First-principles data

Crystal, Space group, Theory, Bulk modulus [GPa]
C1 Si7, "P4̄3m, no. 215", Tersoff (force field), 122
SnPbSi2CGe3, Pm, MACE-MPA-0 (machine-learned potential), 62